YRhGa2 (Cmcm, no. 63) | r2SCAN | reflectance (450 nm): 47 % | reflectance (550 nm): 50 % | reflectance (633 nm): 56 % | reflectance (650 nm): 55 %
Sc2Pt2Al3Ge (Cm) | r2SCAN | reflectance (450 nm): 50 % | reflectance (550 nm): 52 % | reflectance (633 nm): 54 % | reflectance (650 nm): 55 %
CaAl3 (R-3m) | r2SCAN | reflectance (450 nm): 65 % | reflectance (550 nm): 65 % | reflectance (633 nm): 68 % | reflectance (650 nm): 68 %
AuIn4S3 (Pmmn) | r2SCAN+rVV10 | reflectance (450 nm): 35 % | reflectance (550 nm): 36 % | reflectance (633 nm): 36 % | reflectance (650 nm): 35 %